Computed values

Formula	Space group	Case	Method	Remark	Result
LaTi2BiO6	R32, rhombohedral	chlorine-on-oxygen substitution (ClO) (3-fold site), 1 in 18	r2SCAN meta-GGA	-	lattice constant a 5.807 Å; lattice constant c 13.52 Å; mean distance from the doped site to its 2 nearest neighbours 2.526 Å; change in volume per atom 5.620 %
Ga2AlAs3	Cm, monoclinic	neutral lithium interstitial defect (Li_i), under -1% of biaxial strain in the (001) plane, 30-atom cell, from the pure elements	DFT (PBEsol)	doubtful	defect formation energy 0.32 eV